Simulation summary

Compound, Symmetry, Case, Theory, Remark, Result
tantalum heminitride, P-31m, "one Br atom captured by the N monovacancy, most favorable of the nonequivalent N sites, Br surrounded by 6 Ta and 3 N atoms", r2SCAN, -, Bader charge of Br -1.13 e; Bader volume of Br 16.9 Å³
(-111)-oriented monoclinic ZrO2 after surface hydroxylation (4.5 × 10¹⁴ OH/cm² in bridging sites), -, "Br atom (in Br3Zr; bonded to Zr, and to Zr of the surface; accepting an H bond from O) of the adsorbed product of the step O-H* + ZrBr4 → O-ZrBr3* + HBr, θ = 0.75 nm⁻²", r²SCAN on r²SCAN+rVV10 geometries, the product may have lower forms, "Bader charge of Br (ground state) -0.64 e; Bader charge of Br (with the core hole, counting its charge) 0.06 e; adsorbate's gain of Bader electrons with the core hole (which overstates the charge transfer) 0.24"
"Si(100)-(2×1), with one Br on each dimer atom", -, "surface Br atom (bonded to In of the adsorbate; 3.0 Å above the adsorbate-free surface's top heavy atom) beside reacted InMe3 (split into C2H6BrIn (with Br from the slab, with no bond to the surface) and CH3 (on Si)), coverage 0.85 per nm²", r²SCAN on r²SCAN+rVV10 geometries, other products may be lower, "Bader charge of Br (ground state) -0.62 e; Bader charge of Br (with the core hole, counting its charge) 0.10 e"
titanium monosilicide, Pnma, "point defect Br_i, lowest-energy site, Br kicks out Si and occupies its site, Br coordinated by 5 Ti and 2 Si, host Si displaced off-lattice", r2SCAN, -, Bader charge of Br -0.92 e; Bader volume of Br 19.7 Å³
adsorbate-free Co(0001), -, "Br atom (in BrSi; bonded to Si) of reacted SiBr4 (split into BrSi (on Co) and 3 × Br (on Co)), θ = 1.19 nm⁻²", r²SCAN on r²SCAN+rVV10 geometries, other products may be lower, "Bader charge of Br (ground state) -0.65 e; Bader charge of Br (with the core hole, counting its charge) -0.04 e; adsorbate's gain of Bader electrons with the core hole (which overstates the charge transfer) 0.96"
amorphous HfO2 with a surface OH density of 6.7 nm⁻², -, "Br atom (bonded to Si, and to Hf of the surface) of intact adsorbed SiBr4, θ = 0.84 nm⁻²", r²SCAN on r²SCAN+rVV10 geometries, "one small patch, and a learned potential made the glass; at best metastable, as a reacted form is lower", "Bader charge of Br (ground state) -0.65 e; Bader charge of Br (with the core hole, counting its charge) 0.04 e; adsorbate's gain of Bader electrons with the core hole (which overstates the charge transfer) 0.17"
tantalum(IV) carbide, Fm-3m, "one Br atom captured by the C monovacancy, Br coordination: 6 Ta + 12 C", r2SCAN, -, Bader charge of Br -0.77 e; Bader volume of Br 16.8 Å³